First-principles data

HSE06 ΔSCF on r²SCAN+rVV10 geometries run on a-InGaZnO4 with OH coverage of 6.9 nm⁻², surface Ga atom (bonded to 4 O, and to N of the adsorbate; 0.8 Å below the adsorbate-free surface's top heavy atom; one of 2 alike) beside intact adsorbed ZrCp(NMe2)3, θ = 0.86 nm⁻² (remark: its lab check passed, but had no case like this; one small patch, and a learned potential made the glass; the surface is metastable, as it has a lower form; at best metastable, as a reacted form is lower) finished: Ga 2p3/2 chemical shift referenced to the substrate's own Ga 2p3/2 line = 0.25 eV
PBEsol ΔSCF on r²SCAN+rVV10 geometries run on GaN(0001), with three F for every four top Ga atoms, surface Ga atom (bonded to 3 N and F; 1.8 Å below the surface's top heavy atom; one of 6 alike) (remark: its lab check passed, but had no case like this; the slab has an unscreened polarization field; the slab's own field lowers the top's lines by roughly 0.2 eV against the substrate's) finished: Ga 2p3/2 chemical shift referenced to the substrate's own Ga 2p3/2 line = 0.38 eV
HSE06 ΔSCF on r²SCAN+rVV10 geometries run on hydroxylated β-Ga2O3(010) at a terminal OH coverage of 5.8 nm⁻² and a bridging OH coverage of 5.8 nm⁻², Ga atom (in GaHO; bonded to O, and to 4 O of the surface) of the adsorbed product of the step (O)2GaEt* + H2O → (O)2Ga(OH)* + C2H6 (earlier: GaEt3 binds at O-H and loses Et as C2H6, then the grafted group loses Et as C2H6 to another O-H), θ = 0.73 nm⁻² (remark: its lab check passed, but had no case like this; the product may have lower forms) finished: Ga 2p3/2 chemical shift referenced to the substrate's own Ga 2p3/2 line = -0.05 eV
PBEsol ΔSCF on r²SCAN+rVV10 geometries run on amorphous SiO2 bearing 4.1 silicon-bound CH3 groups per square nanometer, Ga atom (in a molecule with no bond to the surface; bonded to 3 C) of intact adsorbed GaEt3, θ = 0.69 nm⁻² (remark: not checked against measurements; one small patch, and a learned potential made the glass) finished: core-level Ga 2p3/2 binding-energy shift (relative to Ga bonded to 3 C in gaseous GaEt3) = -1.55 eV